Simulation summary

Within HSE06-D3(BJ)//r²SCAN+rVV10, the reaction SiH3Cl(g) → SiH2Cl* + H* (dissociative adsorption) at facing atoms of two dimer rows (bare Si and bare Si) on Si (001) 2x1 (clean surface) (A_cell = 2.36 nm²) (remark: r2SCAN+rVV10 missed its lab check on barriers; its electronic state is in doubt) is found to have a reverse barrier of 1.34 eV.

The etch step *GaF2 + *N + HF(g) + HF(g) → *GaF2-F + *N-H + HF(g) (HF splitting its H-F bond over GaF2 and N, with a second HF as the proton's relay) on GaN(0001), with three F for every four top Ga atoms (1.05 nm² slab cell) was studied in RPBE//r²SCAN+rVV10 (remark: not checked against measurements; a barrierless path may exist; a higher saddle may lie on the way; other bonds change too; the polar slab has an unscreened field; the product isn't quite the equation's; the saddle covers only a later part of the step; the saddle covers only part of the step), where its reverse barrier (from the adsorbed products) equals 0.98 eV.

The etch step F(g) → F (on the site's own Si), with the surface's Ge-Si (the named bond) parted (the first reaction of F• near the Si-Ge dimer bond of (*Ge)2(*GeF)SiF) on Si0.5Ge0.5(100)-(2×1), with one F on each dimer atom (1.22 nm² cell, Si site starting with one 1.59 Å bond to F and 2.38, 2.39 and 2.46 Å bonds to Ge) was studied in rev-vdW-DF2//r²SCAN+rVV10 (remark: r2SCAN+rVV10 missed its lab check on barriers; a barrierless path may exist; a lower path may exist; another bond may react more easily; its electronic state is in doubt; one random arrangement of the alloy; semilocal DFT tends to lower or remove radicals' barriers; the etchant has already bound at the start; the saddle covers only part of the step; the saddle may be that of another motion), where its reverse barrier equals 1.53 eV.

Within HSE06-D3(BJ)//r²SCAN+rVV10, the reaction H2O(g) → OH* + H* (dissociative adsorption; OH goes to the In rest atom and H to the In adatom) at an adatom and the nearest rest atom (bare In and bare In) on clean InN(0001)-(2×2) with In adatoms (in-plane supercell area 1.30 nm²) (remark: r2SCAN+rVV10 missed its lab check on barriers; its electronic state is in doubt) is found to have a reverse barrier of 1.61 eV.

Within rev-vdW-DF2//r²SCAN+rVV10, the reaction GeH4(g) + Cl* → GeH3* + HCl(g) (exchange with a surface group; the two bonds swap partners) at a surface Ge atom on chlorine-terminated Ge(110) surface (in-plane supercell area 1.36 nm²) (remark: not checked against measurements; a state may be no true minimum; includes the strain of a crowded layer) is found to have a reverse barrier (from the adsorbed products) of 0.14 eV.

V_O near the interface of SiO2 on Si0.75Ge0.25(001), Si0.75Ge0.25 lattice-matched in plane to Si (0.9 Å into the Si0.75Ge0.25 from interface 1, total charge 0, reaction: Si-Si + H2 → Si-H + H-Si) was studied in DFT (r2SCAN) (remark: one path at one site in one model; not checked against measurements), where its reverse barrier equals 2.04 eV.

Within RPBE, a Si dangling bond (back-bonded to two Ge and one O) near the HfO2/SiO2/Si0.75Ge0.25(001) interface with Si0.75Ge0.25 strained to Si (0.4 Å into the Si0.75Ge0.25 from interface 4, the lower (001) face of Si0.75Ge0.25 against SiO2, total charge 0, reaction: among the atoms of Si-H + HCl, a step that breaks Si-H, O-H and Hf-Cl and forms Si-Cl and H-H) (remark: one path at one site in one model; a more direct path may be much lower; the products have a lower arrangement; not checked against measurements) is found to have a reverse barrier of 0.85 eV.

The etch step *MoOF2 + *F → MoOF3(g) (the Mo is an adatom, and takes F from the terrace) on Mo(110) with 3.6×10¹⁴ cm⁻² F adsorbed on the terrace (1.12 nm² slab cell) was studied in RPBE//r²SCAN+rVV10 (remark: not checked against measurements; a structure isn't fully relaxed), where its reverse barrier (from the adsorbed products) equals 0.13 eV.

a dangling bond on an N atom bonded to two Si, near Si3N4/polar-Al0.25Ga0.75N interfaces (3.3 Å into the amorphous Si3N4 from interface 2, the N face, (000-1), of Al0.25Ga0.75N against Si3N4, total charge 0, reaction: N• + H2 → N-H + H) was studied in r²SCAN+rVV10 (remark: one path at one site in one model; the released atom ends up bonded, not free; more than one step, with one saddle converged; not checked against measurements), where its reverse barrier equals 1.69 eV.

Within r²SCAN+rVV10, a Ge dangling bond (backed by three Ge) near the interface of GeO2 on Ge(001) (1.5 Å into the Ge from interface 2, total charge 0, reaction: Ge• + HF → Ge-F + H) (remark: one path at one site in one model; the released atom ends up bonded, not free; more than one step, with one saddle converged; not checked against measurements) is found to have a reverse barrier of 0.58 eV.

Within HISS, oxygen vacancy near the a-Al2O3/a-In3GaZn2O8 interface (2.6 Å into the amorphous In3GaZn2O8 from interface 1, total charge +1, reaction: H in the O vacancy → the vacancy + H on a nearby anion) (remark: one path at one site in one model; an end point may not be fully relaxed; more than one step, with one saddle converged; the products have a lower arrangement; not checked against measurements) is found to have a reverse barrier of 1.49 eV.

Within DFT (r2SCAN), an O vacancy near the interface of amorphous SiO2 on amorphous InGaZnO4 (3.1 Å into the amorphous InGaZnO4 from interface 2, total charge +2, reaction: H in the O vacancy + H on a nearby anion → the vacancy + H2) (remark: one path at one site in one model; the H2 is bound to the site; the end is hardly a minimum; not checked against measurements) is found to have a reverse barrier of 0.01 eV.